First-principles data

We ran r2SCAN meta-GGA on an O atom (neighbours Ga at 1.90 Å (which has 5 O), Zn at 1.95 Å (4 O), In at 2.13 Å (5 O), Zn at 2.48 Å (4 O); 2.6 Å from the defect) at an O vacancy holding two H (charge 0; as two H on metals; the missing O was bonded to 3 In and 1 Zn; nearest metals Zn at 2.3 Å, In at 2.3 Å, In at 2.4 Å, In at 2.5 Å and In at 3.0 Å) in a-InGaZnO (In:Ga:Zn = 1:3:6) (remark: not checked against measurements; a learned potential made the glass; with the core hole its sign may differ) and found that its initial-state O 1s core-level shift (CLS) from the mean O binding energy in the defect-free film is -0.19 eV and its O 1s BE shift (initial state only, same atom, defective minus pristine) is -0.34 eV.

We ran r2SCAN meta-GGA on an O atom (bonded to 2 In and 1 Ga; 3.41 Å from the defect) at an O vacancy holding one H (charge +1; as H on metal; the missing O was bonded to 4 In; nearest metals In at 2.0 Å, In at 2.5 Å, In at 2.6 Å, In at 3.4 Å and In at 4.2 Å) in amorphous In-Ga-Zn oxide (In:Ga:Zn = 10:1:1) (remark: not checked against measurements; a learned potential made the glass; without the cell's charged background, about 0.2 eV higher per unit of positive charge; with the core hole its sign may differ) and found that its initial-state O 1s core-level shift (CLS) from the mean O binding energy in the defect-free film is -0.13 eV and its O 1s BE shift (initial state only, same atom, defective minus pristine) is 0.02 eV.

When an O atom (bonded to 4 In; 3.00 Å from the defect) at interstitial H (charge -1; as H on metal; nearest metals Ga at 1.8 Å, In at 2.1 Å, In at 2.4 Å, In at 3.3 Å and Ga at 3.5 Å) in amorphous In-Ga oxide (In:Ga = 1:2) is calculated with r2SCAN meta-GGA (remark: not checked against measurements; a learned potential made the glass; usually not the lowest form at this charge; includes a lasting rearrangement of the glass; without the cell's charged background, about 0.2 eV higher per unit of positive charge; with the core hole its sign may differ), the initial-state O 1s core-level shift (CLS) from the mean O binding energy in the defect-free film is 0.22 eV and the O 1s BE shift (initial state only, same atom, defective minus pristine) is -0.14 eV.

When an O atom (bonded to 2 In and 2 Zn; 3.79 Å from the defect) at interstitial H (charge +1; as a hydroxyl; nearest metals Zn at 2.2 Å, Zn at 2.5 Å, In at 2.6 Å, In at 2.6 Å and In at 2.8 Å) in amorphous In-Zn-O with In:Zn = 1:2 is calculated with r2SCAN meta-GGA (remark: not checked against measurements; a learned potential made the glass; without the cell's charged background, about 0.2 eV higher per unit of positive charge; with the core hole its sign may differ), the initial-state O 1s core-level shift (CLS) from the mean O binding energy in the defect-free film is -0.08 eV and the O 1s BE shift (initial state only, same atom, defective minus pristine) is 0.20 eV.